Calculations on orthorhombic ZrTiC (Imma) with anisotropic Eliashberg theory in r2SCAN yield a Tc (anisotropic Eliashberg, r2SCAN) of 0.0 K.

Calculations on orthorhombic HoPtGe (Pnma) with anisotropic Eliashberg theory in r2SCAN yield a Tc (anisotropic Eliashberg, r2SCAN) of 1.1 K.